Calculated properties

When interstitial F at the Σ5 (310)[001] symmetric tilt grain boundary in θ-CuAl2 (solute coverage of 1.1 nm⁻²) is calculated with LAK + Landauer transport (remark: the same calculation in r2SCAN missed its lab check on pure metals' clean boundaries; may include another fault beside the boundary; may not be converged), the increase in resistance-area product over the clean boundary is 0.125 fΩ m², the areal resistance is 0.649 fΩ m², the electron reflection coefficient R (mean) is 37.1 % and the Landauer–Büttiker conductance per unit area is 0.5720 ×10¹⁵ S/m².

We ran r2SCAN+rVV10 on Pca2₁ Hf0.5Zr0.5O2 with La on 12.5% and W on 6.25% of the cation sites (stress-free, single Hf13Zr13La4W2O64 special quasirandom structure, collective polarization reversal through the Pbcm intermediate with oxygen crossing the cation planes) (remark: not checked against measurements) and found that its energy barrier to polarisation reversal, ΔEb is 152.7 meV per formula unit, its total energy change on polarization reversal with the dopant configuration frozen is -0.4 meV per formula unit and its half the switched polarization along c is 74.3 μC/cm2.

We ran transition-state theory on rev-vdW-DF2//r2SCAN+rVV10 on the ligand transfer F* + Hhfac → hfac* + HF, which hands hfac to a top Ga atom (originally bonded to 5 F) on GaF3(01-12) at its fivefold site (2.01 nm² cell) (remark: r2SCAN+rVV10 missed its lab check on barriers; a lower path may exist) and found that its log10 k_ads→TS (s⁻¹) at 150 °C, adsorbed state as reactant is -6.3, its log10 k_ads→TS (s⁻¹) at 250 °C, adsorbed state as reactant is -2.6 and its log10 k_ads→TS (s⁻¹) at 350 °C, adsorbed state as reactant is -0.1.

We ran PBEsol on HSE06 geometries on Al-site Cr in α-Al2O3 (R-3c) (charge -2, spin 5/2, about C3 symmetry, nucleus: O with 4 Al at 1.84 to 1.99 Å, 3.14 Å from the atom with the most spin, mean of 3 alike) and found that its ¹⁷O isotropic hyperfine coupling constant is -1.63 MHz, its anisotropic ¹⁷O hyperfine coupling constant b (A∥ = a + 2b) is -0.43 MHz, its ¹⁷O quadrupolar coupling constant CQ is 2.08 MHz and its site spin magnetisation (Voronoi-cell integration) is 0.015 electrons.

We ran r2SCAN on O_i at the As-terminated core of the 90° Shockley partial in As1 B1 (F-43m) (Burgers vector 1/6⟨112⟩, line along ⟨110⟩, glide plane (111), core structure: glide set, with the double-period reconstruction, one defect per 13.5 Å of line) and found that its nearest-neighbor distance of O at the dislocation core, charge state -2 is 1.41 Å, its Löwdin charge on O at the dislocation core in charge state -2 is -0.60 e, its distance of the lowest-energy site from the dislocation core centre, charge state -2 is 2.3 Å and its excess Voronoi volume, in the undecorated dislocation core, of the lowest-energy site for defect charge -2 is 6.2 %.

We ran HSE06 at r2SCAN's lattice on C on O's site next to F on O's site in HfO2 (Pca21) (charge +1, at a 3-fold site of O, C1 symmetry, local vibrational mode: the only one, an asymmetric Hf-C-Hf stretch) (remark: its lab check passed, but had no case like this; the structure may be metastable in r2SCAN; may lie within the host's longitudinal optical band) and found that its ω_harm (96-site cell, 1 k-point) is 842 cm^-1.

When In-site Au in bixbyite In2O3 (charge +1, spin 1/2, on the In site with 6 O at a mean 2.18 Å, about Ci symmetry, nucleus: In with 6 O at 2.13 to 2.23 Å, 3.87 Å from the atom with the most spin, mean of 2 alike) is calculated with PBEsol on HSE06 geometries (remark: this charge is never the stable one; the sign means little, as η is near 1), the quadrupolar coupling constant CQ of ¹¹⁵In is -106 MHz.

When Ti on Al's site in wurtzite AlN (P63mc) (charge 0, spin 1/2, about Cs symmetry, nucleus: Ti with 4 N at 1.96 to 2.06 Å, part of the defect and with the most spin) is calculated with DD-PBE0 on HSE06 geometries (remark: not checked against measurements), the ⁴⁷Ti QCC is 41.1 MHz.

We ran harmonic transition-state theory on RPBE//rev-vdW-DF2 on the reaction Ru(hfac)2(CO)2* → Ru(hfac)(CO)2* + hfac* on Ru(0001) precovered with 3.8 NH per nm² (1.59 nm² cell, hfac: hexafluoroacetylacetonate) (remark: DFT didn't follow the whole path; may be too fast, as any rise to the separated fragments isn't counted; the reactant is unbound in this method, so this means little) and found that its log10 k_fwd (s⁻¹) at 200 °C is 6.6, its log10 k_fwd (s⁻¹) at 300 °C is 7.9 and its log10 k_fwd (s⁻¹) at 400 °C is 8.8.

When B on Si's site near the interface of nitrided SiO2 on the polar faces of 4H-SiC (3.7 Å into the 4H-SiC from interface 1 (4H-SiC Si face (0001), SiO2 nitrided)) is calculated with TASK (remark: one site in one model; the same calculation in HSE06 missed its lab check), the defect level (0/-1) above EV of 4H-SiC is 0.70 eV.

We ran HSE06 on r2SCAN geometries on a Zn atom (bonded to 4 O; 3.62 Å from the defect) at interstitial H (charge +1; as a hydroxyl; nearest metals Ga at 2.4 Å, Ga at 2.5 Å, Zn at 2.8 Å, In at 3.4 Å and Zn at 3.5 Å) in amorphous In-Ga-Zn-O (In:Ga:Zn = 1:3:6) (remark: such values missed their lab check; a learned potential made the glass) and found that its ⁶⁷Zn NQCC (C_Q) is -19.1 MHz.

We ran r2SCAN on Ge_i migration in zircon (ZrSiO4) (path: the lowest for long-range travel along one line, charge 0) (remark: a rival form or path lies close; not checked against measurements) and found that its Em(ΔV/V0 = -1.5%, hydrostatic strain) is 0.342 eV, its Em(ΔV/V0 = +1.5%, hydrostatic strain) is 0.307 eV, its activation energy for migration under -2% biaxial strain in the (001) plane is 0.457 eV, its activation energy for migration under +2% biaxial strain in the (001) plane is 0.216 eV, its diffusion barrier for the most favourable orientation under uniaxial [100] loading, strain -1% is 0.363 eV and its diffusion barrier for the most favourable orientation under uniaxial [100] loading, strain +1% is 0.313 eV.

We ran LAK on r2SCAN geometries on an O atom (bonded to 3 In and 1 Ga; 3.02 Å from the defect) at an O vacancy with one H 2.3 Å away (charge -1; as H on metal; the missing O was bonded to 1 In, 1 Ga and 1 Zn; the metals nearest to the vacant site are Ga at 1.6 Å, In at 1.8 Å, Zn at 2.6 Å, Zn at 2.9 Å and Ga at 3.4 Å) in amorphous In-Ga-Zn-O (In:Ga:Zn = 2:1:1) (remark: such values missed their lab check; a learned potential made the glass; metals trap two of the electrons, and in HSE06 such forms are almost never as stable as charge +1) and found that its oxygen-17 quadrupolar coupling C_Q is 1.67 MHz.

We ran RPBE on rescaled rev-vdW-DF2 geometries on a single Nb-for-Ti substitution 4.6 Å deep in the Si/Ti-terminated C54-TiSi2(131) slab (indices refer to a cell with a < b < c) (remark: the same calculation in rev-vdW-DF2 missed its lab check on pure metals) and found that its formation energy of substitutional Nb on the Ti site (referenced to the elemental solids) is -0.07 eV.

When an O atom (bonded to 2 Ga and 1 Zn at 1.85 to 1.91 Å) in amorphous In-Ga-Zn-O (In:Ga:Zn = 1:2:1) (defect-free, melt-quenched sample 6) is calculated with r2SCAN with semicore states (remark: such values missed their lab check; a learned potential made the glass), the oxygen-17 quadrupolar coupling C_Q is 4.88 MHz.

We ran r2SCAN on the complex formed by O-site N and Zr-site Ta in baddeleyite (ZrO2) (net charge 0, at the O lattice position having 4 Zr atoms 2.15 to 2.27 Å away) (remark: such values missed their lab check, which had only other elements) and found that its average change in zirconium 3d binding energy from its perfect-crystal value for 2 atoms 2.7 Å from the defect center (initial-state approximation) is -0.23 eV, its initial-state chemical shift of the zirconium 3d binding energy for one atom 3.1 Å from the centre of the defect, referenced to the perfect lattice is -0.10 eV and its initial-state chemical shift of the zirconium 3d binding energy for one atom 4.6 Å from the centre of the defect, referenced to the perfect lattice is 0.11 eV.

When the gas-phase dissociative ionization e⁻ + SiH(NMe2)2 → SiH(NMe2) + NMe2⁺ (rearranged) + 2 e⁻ is calculated with B2GP-PLYP-D3(BJ)//ωB97X-D3(BJ) (remark: not checked against measurements), the reaction threshold energy from thermochemistry at 0 K is 7.96 eV.

When a regular Si-O bond near the interface of orthorhombic HfO2(100) on amorphous SiO2 (0.6 Å into the amorphous SiO2 from interface 1, total charge 0, reaction: Si-O + H2 → Si-H + H-O) is calculated with r2SCAN+rVV10 + transition-state theory with a kT/h prefactor (remark: one path at one site in one model; may include a change elsewhere in the stack; not checked against measurements), the log10 kf (kf in s⁻¹, ZPE-corrected) at 125 °C is -24.8, the log10 kf (kf in s⁻¹, ZPE-corrected) at 400 °C is -9.2, the log10 of the backward rate constant in s⁻¹, including ZPE correction, at 125 °C is 7.1 and the log10 of the backward rate constant in s⁻¹, including ZPE correction, at 400 °C is 9.7.

When a CsCl-type NiAl bicrystal with Ti-for-Ni substitution at its Σ5 (210)[001] symmetric tilt boundary (solute coverage of 1.36 nm⁻²) is calculated with r2SCAN + Landauer transport (remark: this method missed its lab check on pure metals' clean boundaries; may not be converged), the increase in resistance-area product over the clean boundary is 0.349 fΩ m², the areal resistance is 1.17 fΩ m², the electron reflection coefficient R (mean) is 54.3 % and the Landauer–Büttiker conductance per unit area is 0.4654 ×10¹⁵ S/m².

When the reaction 5 Ti(C6H6)2(g) + 3 SiH3CH3(g) → Ti5Si3(s) + 10 C6H6(g) + 3/2 C2H4(g) + 6 H2(g) is calculated with CCSD(T) with measured sublimation enthalpies and rev-vdW-DF2's formation energy of the solid, the reaction enthalpy ΔH at T = 298 K is -3.44 eV.

When the band of the Si-O stretch of OH bonded to Si (mixed with the bend of OH bonded to Si; motion of the slab's own bonds; the higher in wavenumber of 2 such; one mode per cell) at the reacting site before the step O-H* + O-Hf(NEtMe)3* → (O)2Hf(NEtMe)2* + HNEtMe (earlier: Hf(NEtMe)4 binds at O-H and loses NEtMe as HNEtMe) on a-SiO2 (4.1 OH/nm²) (1.5 nm² surface cell) is calculated with PBEsol (remark: one small patch, and a learned potential made the glass), the average interatomic distance in the bonds that stretch is 1.607 Å.

When an ordered monolayer of the amine C10H6F17N (R-NH2 → RNH2*, R = 1H,1H,2H,2H-perfluorodecyl) on adsorbate-free rutile-type SnO2(110) (3.11 molecules/nm², 2 per cell) is calculated with rev-vdW-DF2 (remark: this kind of calculation missed its lab check; sensitive to the slab's thickness; such tilts were far too large), the avg. tail tilt vs. surface normal is 41.5 deg.

When the reaction CF3CHO* → CF3CO* + H* on Ir(111) precovered with 3.9 N per nm² (1.03 nm² cell) is calculated with r2SCAN+rVV10//rev-vdW-DF2 (remark: not checked against measurements), the reaction energy with each species adsorbed separately is -0.55 eV.

We ran HSE06 on O-site P in O1 Zn1 (N↑ − N↓ equivalent to 1 μB at q = +2 and 0 μB at q = +1) (remark: one charge is never the lowest (negative U); such values missed their lab check) and found that its FWHM at 0 K of the luminescence from electron capture by a centre of charge +2 is 0.35 eV.

When Ru on a lattice site in cubic diamond (C) (+1 charge state with 1 unpaired e⁻) is calculated with r2SCAN (remark: rough, as its electronic state depends on the k-points), the radial distance R of the 4 nearest C atoms from Ru is 1.83 Å.

We ran r2SCAN on amorphous As2Se3 with one added Ni atom (in the +2 charge state, mean over the most stable site of each cell) (remark: this method missed its lab check; a learned potential made the glass; the guest binds to a flaw of the glass in some cells) and found that its shortest Ni–X distance (X = any atom) is 2.33 Å.

When neutral loss of C2H4 on electron ionization of gaseous Cr(C2H4)(CO)4 (products: Cr(CO)4⁺ + C2H4 + 2 e⁻) is calculated with ωB97M-V//ωB97X-D3(BJ) (remark: not checked against measurements; far from the other functionals; a ground state's spin is unsure), the reaction threshold energy from thermochemistry at 0 K is 7.58 eV.

We ran ωB97M-V//r2SCAN+rVV10 on the reaction Al(OiPr)* + F* + iPrOH(g) → Al(OiPr)2* + HF(g) at a top Al atom (originally bonded to 5 F) on α-AlF3(01-12), five-coordinated site (1.92 nm² supercell) (remark: not checked against measurements; a state may be metastable) and found that its ligand-uptake reaction energy is 0.91 eV.

When SiCl3 on the Ni-terminated (100) surface of δ-Ni2Si (axes b < a < c) bearing 1.9 PF3 species per nm² (supercell area of 1.05 nm²) is calculated with r2SCAN+rVV10//rev-vdW-DF2 (remark: the same calculation in rev-vdW-DF2 missed its lab check on clean surfaces), the formation energy relative to HCl(g), SiH4(g) and H2(g) is -4.31 eV and the ΔΔE_ads vs. clean surface (positive = weaker binding) is -0.09 eV.

We ran RPBE//rev-vdW-DF2 on atomic Al adsorbed on Al/Co-terminated CoAl(110) precovered with 5.5 P per nm² (supercell area of 0.91 nm²) (remark: the same calculation in rev-vdW-DF2 missed its lab check on clean surfaces) and found that its formation energy with solid elemental Al as reference is -0.37 eV and its ΔΔE_ads vs. clean surface (positive = weaker binding) is -0.02 eV.

When Al-site Cu in luzonite-type Ga3AlAs4 (ordered alloy, chemical potentials referenced to the elemental phases) is calculated with HSE06 (remark: not checked against measurements), the defect formation energy at mid-gap is 1.99 eV, the energetically most favorable charge state, Fermi level halfway between VBM and CBM is -2 e, the formation energy in the 0 charge state with the Fermi level at the valence band maximum is 2.67 eV, the formation energy in the -1 charge state with the Fermi level at the valence band maximum is 2.94 eV and the formation energy in the -2 charge state with the Fermi level at the valence band maximum is 3.66 eV.

We ran r2SCAN on InP (space group F-43m) doped with 3.1×10²⁰ cm⁻³ Sc occupying 1.56% of the In sublattice (periodic dopant array, charge state q = 0, cell fixed to the undoped r2SCAN+rVV10 lattice, no SOC) (remark: not checked against measurements) and found that its conduction band velocity renormalization v/v_undoped at the nominal Fermi level for one electron per dopant (corrected for Brillouin-zone folding) is 0.88, its unfolded conduction-band spectral weight at the Fermi level expected for one electron per dopant is 89 %, its Sc-projected weight of the conduction band at the EF expected for one electron per dopant is 5.4 % and its conduction-band character from the original atom on the dopant site before substitution, at the one-electron-per-dopant Fermi level is 0.9 %.